Computed values

formula & symmetry & system & functional & smallest-magnitude principal value of the ¹³C hyperfine tensor [MHz] & ¹³C hyperfine tensor eigenvalue with the second-largest absolute value [MHz] & ¹³C hyperfine tensor eigenvalue with the largest absolute value [MHz] & core-polarization contribution to the ¹³C isotropic hyperfine coupling constant [MHz] \\
\hline
4H-SiC & P63mc & C on Si's site next to Mg on Si's site, 4H polytype, charge -1, spin 1/2, on the quasi-cubic site of Si and the quasi-cubic site of Si, about C1 symmetry, nucleus: C with 1 C at 1.57 Å, 2 Si at 1.92 to 1.93 Å and 1 Mg at 2.26 Å, with the most spin & HSE06 hybrid DFT & 13.4 & 14.9 & 189 & -67.9 \\